DFT results

[RPBE at r²SCAN's lattice] β-gallia in C2/m, complex of titanium incorporated on the gallium sublattice and hydrogen at an interstitial site, q = +1, 6-coordinate Ga site, point group C1: H–O bond length at the defect = 0.998 Å, H···A distance (A = nearest acceptor faced by the defect H, here O) = 1.754 Å
[r²SCAN] θ-Al2O3 in C2/m, Ga on Al's site next to interstitial H, charge +1, C1 symmetry: shortest H–O bond length at the defect (100-site supercell, single k-point) = 1.090 Å, H···O distance from the defect's H to the nearest acceptor it faces (100-site supercell, single k-point) = 1.339 Å, net μ_spin = 0 μ_B
[PBEsol at r²SCAN's lattice] HfO2 in Pca21, Al on Hf's site next to interstitial H, charge 0, C1 symmetry: H–O bond length at the defect = 1.000 Å, H···A distance (A = nearest acceptor faced by the defect H, here O) = 1.765 Å
[PBEsol at r²SCAN's lattice] α-quartz germanium oxide, hydrogen at an interstitial site, charge state +1, C1 symmetry: H–O bond length at the defect = 1.023 Å, H···A distance (A = nearest acceptor faced by the defect H, here O) = 1.812 Å
[r²SCAN] α-stannous oxide in P4/nmm, complex of hydrogen at an interstitial site and hydrogen at an interstitial site, charge state +2, C1 symmetry (remark: the structure may be metastable in r2SCAN): shortest H–O bond length at the defect = 0.982 Å, 2nd-shortest H-O bond distance at the defect site = 0.988 Å, net μ_spin = 0 μ_B
[r²SCAN] rhombohedral lanthanum aluminum oxide in R-3c, complex of calcium incorporated on the lanthanum sublattice and hydrogen at an interstitial site, charge state 0, C1 symmetry: H–O bond length at the defect = 0.987 Å, H···A distance (A = nearest acceptor faced by the defect H, here O) = 1.694 Å, net μ_spin = 0 μ_B
[r²SCAN] hexagonal La2O3 in P-3m1, vacancy of La next to interstitial H, charge -2, C1 but nearly Cs symmetry: H–O bond length at the defect = 0.967 Å, net μ_spin = 0 μ_B